Computed values

Crystal, Symmetry, System, Functional, Remark, Result
a-InGaO (In:Ga = 1:5), -, "In atom (bonded to 6 O; 3.74 Å from the defect) at interstitial H (charge +1; as a hydroxyl; nearest metals Ga at 2.3 Å, Ga at 2.4 Å, Ga at 2.5 Å, Ga at 2.8 Å and Ga at 3.4 Å)", r2SCAN meta-GGA, "such values missed their lab check, which had only other elements; a learned potential made the glass; includes a lasting rearrangement of the glass; the sign means little, as η is near 1", ¹¹⁵In NMR quadrupolar coupling parameter C_Q 108 MHz; EFG asymmetry parameter η 0.90
gaseous Ga(CF3)3, -, name: tris(trifluoromethyl)gallium, ωB97X-D3(BJ), -, zero point energy (ZPE) 1.122 eV
a-InGaZnO (In:Ga:Zn = 5:1:3), -, "O atom (bonded to 3 In and 1 Zn; 3.20 Å from the defect) at an O vacancy holding two H (charge 0; as two H on metals; the missing O was bonded to 3 In and 1 Zn; nearest metals In at 1.9 Å, In at 2.5 Å, In at 2.5 Å, Zn at 2.6 Å and In at 3.6 Å)", r2SCAN meta-GGA, such values missed their lab check; a learned potential made the glass, ¹⁷O C_Q 2.90 MHz; EFG asymmetry parameter η 0.15
α-aluminium oxide, -, "Mg_Al-C_O, charge +1, C1 symmetry, atom: the defect's C, with 2 O, 2 Al and 1 Mg as neighbours", r2SCAN meta-GGA, -, highest local vibrational mode (LVM) frequency with only this atom allowed to move 801 1/cm; Einstein-oscillator wavenumber ν̃_E for one atom vibrating along its second-stiffest axis in an otherwise rigid lattice 710 1/cm; lowest vibrational wavenumber from the single-atom partial Hessian (all other atoms frozen) 591 1/cm
S-alloyed anatase TiO2 with 1 S on the O sublattice per 8 formula units, -, fully relaxed, DFT-LDA, the same calculation in r2SCAN+rVV10 missed its lab check; these methods wrongly put other TiO2 phases below rutile, E − E_rutile -33.5 meV per formula unit
a free-standing (111) film of 4 cation layers cut from monoclinic (P21/c) HfO2, -, bare, r2SCAN on r2SCAN+rVV10 geometries, not checked against measurements, surface energy per unit area (mean of both faces) 1.49 J m-2; ΔE vs. bulk monoclinic (P21/c) 564.9 meV per cation; magnitude of the vacuum-level offset between the two faces 0.00 eV
a-InZnO (In:Zn = 1:3), -, "Zn atom (bonded to 5 O at 2.03 to 2.24 Å), quenched structure 3, no defects", r2SCAN with semicore states, such values missed their lab check; a learned potential made the glass, ⁶⁷Zn NQCC (C_Q) 19.1 MHz
zinc blende SiGe, F-43m, "point defect Pd_Si, chemically ordered alloy, most stable configuration at every charge state", r2SCAN meta-GGA, not checked against measurements, "relaxation volume in charge state +1 with the Fermi level at the valence band maximum 1.6 Å3; Ω_rel for q = +1 with EF at the conduction-band minimum -1.2 Å3; (dE_f/dε_∥)_min over orientations, (001) biaxial strain, tension positive, q = +1, EF = E_VBM -49 meV/%; upper bound over defect orientations of the formation energy change per unit tensile biaxial strain in the (001) plane, charge +1, Fermi level at VBM 8 meV/%; strain derivative of the defect formation energy for uniaxial stress along [110] (tensile strain positive), charge state +1, EF at the VBM, minimum over defect orientations -69 meV/%; strain coefficient of the formation energy (tension positive) for uniaxial loading along [110] with free lateral relaxation, most positive over orientations, charge +1, Fermi level at EV 21 meV/%"
clean (2×1)-reconstructed Si0.25Ge0.75(001), -, "reaction GeH4(g) → GeH3* + H* (dissociative adsorption) at the two atoms of one dimer (bare Si and bare Si), periodic surface cell, 2.51 nm²", transition-state theory on rev-vdW-DF2//r2SCAN+rVV10, r2SCAN+rVV10 missed its lab check on barriers; one random arrangement of the alloy, "log₁₀ of the rate of crossing the barrier from the gas, per free site, in s⁻¹, at p = 1 Torr and T = 300 °C 1.8; log₁₀ of the rate of crossing the barrier from the gas, per free site, in s⁻¹, at p = 1 Torr and T = 400 °C 2.0; log₁₀ of the rate of crossing the barrier from the gas, per free site, in s⁻¹, at p = 1 Torr and T = 500 °C 2.1; log₁₀ of the first-order rate constant for reaction from the adsorbed state, in s⁻¹, at 300 °C 9.0; log₁₀ of the first-order rate constant for reaction from the adsorbed state, in s⁻¹, at 400 °C 9.5; log₁₀ of the first-order rate constant for reaction from the adsorbed state, in s⁻¹, at 500 °C 9.8"
2H-WS2, P63/mmc, "I on S's site, with the pure elements as reservoirs", HSE06 hybrid DFT, not checked against measurements, energy of defect formation with the Fermi level at the gap centre 2.81 eV; lowest-formation-energy charge state at midgap 1 e; charge-state +1 formation energy (EF at the VB maximum) 2.02 eV; charge-state 0 formation energy (EF at the VB maximum) 3.18 eV; charge-state -1 formation energy (EF at the VB maximum) 4.74 eV
a-InGaO (In:Ga = 3:1), -, "O atom (neighbours In at 2.18 Å (which has 5 O), In at 2.26 Å (6 O), In at 2.27 Å (5 O), In at 2.31 Å (6 O)), quenched structure 2, no defects, broadening of 1 eV, energy axis shifted so the ZnO peak matches experiment", r2SCAN with a full core hole, not checked against measurements; a learned potential made the glass, "absolute height of the 1st of 4 peaks in the oxygen K-edge absorption spectrum 1.02 Mb; O K-edge XANES peak height (absolute cross section, 2nd of 4 peaks) 0.93 Mb; peak absorption cross section σ_peak at the oxygen K edge (3rd peak out of 4) 0.37 Mb; σ_peak (O K-edge, peak 4 of 4) 0.39 Mb"
interstitial H near the interface of Al2O3 on As-terminated In0.5Ga0.5As(001), -, "9.2 Å into the In0.5Ga0.5As from interface 1, the upper As-terminated (001) face of In0.5Ga0.5As against Al2O3, bonded to 1 As + 1 In at charge +1, bonded to 1 Ga at charge -1", HSE06 hybrid DFT, one site in one model; a metastable level; its depth differs with its charge; this method missed its lab check, "thermodynamic charge-state transition energy (0/-1) from the valence band top of In0.5Ga0.5As 0.41 eV; thermodynamic transition level (0/-1), energy below the conduction band edge of In0.5Ga0.5As 0.11 eV; 0/-1 trap level above the valence band edge of amorphous Al2O3 4.47 eV; (0/-1) charge transition level below the CBM of amorphous Al2O3 0.97 eV"
Ti5Si3, P63/mcm, Ti on Si's site paired with one Si vacancy, r2SCAN meta-GGA, this method missed its lab check on diffusion in compounds; uses lower magnetic states in which it wasn't relaxed, "migration barrier along c 2.32 eV; activation energy for diffusion along c (formation + migration), stoichiometric crystal at 300 °C 5.77 eV; diffusion barrier along [001] with the lowest metastable state along the pathway as the energy zero 2.26 eV"
the reaction CH3CH2CHC* → CH3CHCHC* + H* on Si-terminated ZrSi2(021) (axes c < a < b), -, -, r2SCAN+rVV10//rev-vdW-DF2, the same calculation in rev-vdW-DF2 missed its lab check, reaction barrier measured from the adsorbed reactant 0.96 eV
gas-phase dissociative ionization e⁻ + Ta(NtBu)Br2 → TaBr2⁺ + NtBu + 2 e⁻, -, -, r2SCAN-D4//ωB97X-D3(BJ), not checked against measurements, minimum energy thermochemically required for the reaction at 0 K 13.64 eV
AlHCl2* → AlHCl* + Cl* on Rh(111), -, -, RPBE//rev-vdW-DF2, this method puts whole depositions too far uphill; a bond is so stretched that an adsorbate may be little more than its pieces, ΔrE for separately adsorbed species -0.04 eV
amorphous In-Ga oxide (In:Ga = 1:2), -, "In atom (neighbours O at 2.07, 2.11, 2.12 and 2.35 Å; nearest metal Ga at 3.20 Å; 2.1 Å from the defect) at an O vacancy (charge +1; the missing O was bonded to 2 In and 1 Ga; nearest metals Ga at 1.9 Å, In at 2.1 Å, In at 2.7 Å, Ga at 3.5 Å and Ga at 3.5 Å)", r2SCAN meta-GGA, a learned potential made the glass; this form is never the stable one in HSE06, s-channel spin population in the atom's projector augmented-wave sphere 0.049 electrons; p contribution to the atom's net spin in its projector augmented-wave (PAW) sphere 0.055 electrons; atomic d spin population ρd within the PAW radius 0.007 electrons
CuAu-type GaInAs2, -, "V_Ga-Si_In, chemically ordered alloy, most stable configuration at every charge state", DD-r2SCAN, not checked against measurements, trap level Et − Ev (−/0) 0.12 eV; pressure coefficient of the (0/-1) charge transition level with respect to the valence band edge -10 meV/GPa; pressure coefficient of EC − ε(0/-1) 109 meV/GPa
uncovered (110) face of molybdenum, -, "surface Mo atom (bonded to 10 Mo, and to Cl and Sn of the adsorbate; 0.1 Å above the adsorbate-free surface's top heavy atom; one of 3 alike) beside reacted SnCl4 (split into Sn (on Mo) and 4 × Cl (on Mo)), coverage 0.89 × 10¹⁴ cm⁻²", r2SCAN+rVV10, other products may be lower, shortest Mo-Mo bond distance 2.66 angstrom; max. Mo-Mo bond distance 3.23 angstrom; molybdenum–chlorine bond distance to the adsorbate 2.53 angstrom; molybdenum–tin bond distance to the adsorbate 2.99 angstrom
gas-phase negative ion formation via e⁻ + WF2Cl → WFCl⁻ + F, -, -, B2GP-PLYP-D3(BJ)//ωB97X-D3(BJ), not checked against measurements; a ground state's spin is unsure, minimum energy thermochemically required for the reaction at 0 K 3.92 eV
perovskite-phase SrTiO3 with Zr occupying 5 of the Ti sites in 8 formula units, -, "one special quasirandom structure, stress-free", r2SCAN+rVV10, not checked against measurements, ΔE vs. 0.375 SrTiO3 (perovskite) + 0.625 SrZrO3 (perovskite) 73.6 meV per formula unit
pristine (100) surface of TiN, -, "bis(ethylcyclopentadienyl)ruthenium adsorbed on a full inhibitor layer of hexafluoroacetylacetone (enol) (bound by Hhfac → C5HO2F6* + ½ H2; 2.8 per nm²), less one molecule per cell,, simulation cell cross-section 1.78 nm²", r2SCAN+rVV10, not checked against measurements; its electronic state is in doubt, E_ads of the molecule (negative = bound) -0.68 eV
reaction CH2C(C)CH2O* + O* → CH2C(C)CHO* + OH* on the Ru(10-15) surface, -, -, harmonic transition-state theory on optB88-vdW//rev-vdW-DF2, the same calculation in rev-vdW-DF2 missed its lab check on barriers, "log10 of the forward rate coefficient in s⁻¹ per surface site at 200 °C, for unit coverages of the reactants -2.5; log10 of the forward rate coefficient in s⁻¹ per surface site at 300 °C, for unit coverages of the reactants 0.1; log10 of the forward rate coefficient in s⁻¹ per surface site at 400 °C, for unit coverages of the reactants 2.0; base-10 logarithm of the per-site reverse rate constant in s⁻¹ at 300 °C and unit coverages 0.9"
a free-standing (100) film of 4 cation layers cut from non-polar orthorhombic (Pbcn) Hf0.5Zr0.5O2, -, "indexed on a 4.9 × 5.7 × 5.2 Å cell, Hf and Zr in alternate planes, bare", one-shot HSE06 on r2SCAN+rVV10 orbitals and geometries, this method missed its lab check; the k-mesh can miss a band edge, IE from the bulk valence band edge (two-face mean) 8.72 eV